## amorphous HfO2 with 6.7 F per nm², surface Hf atom (bonded to 4 O and 2 F, and to O of the adsorbate; 3.3 Å below the adsorbate-free surface's top heavy atom) beside intact adsorbed H2O2, coverage 0.84 per nm²
PBEsol ΔSCF on r2SCAN+rVV10 geometries results
remark: its lab check passed, but had no case like this; one small patch, and a learned potential made the glass; the surface is metastable, as it has a lower form; a bond of the surface opens; less sure for a transition metal in a compound
core-level Hf 4f7/2 binding-energy shift (relative to the substrate's own line): 0.77 eV

## N vacancy with added Cl near the SiO₂/GaN(11̄00) interface, at a depth of 0.5 Å in the GaN from interface 1
HSE06 results
remark: one site in one model; includes a wider rearrangement of the stack; its depth differs with its charge; not checked against measurements
binding energy (positive if bound) relative to a free Cl atom (charge +1 before and after): 1.35 eV
binding energy (positive if bound) relative to a free Cl atom (Fermi level at the CBM of GaN): 2.64 eV